MgAg9Ga2 in P4/mmm was studied in r²SCAN, where its stiffness matrix element C11 equals 106 GPa, its stiffness matrix element C12 equals 90.2 GPa, its stiffness matrix element C13 equals 88.1 GPa, its stiffness matrix element C33 equals 104 GPa, its stiffness matrix element C44 equals 45.2 GPa and its stiffness matrix element C66 equals 41.4 GPa.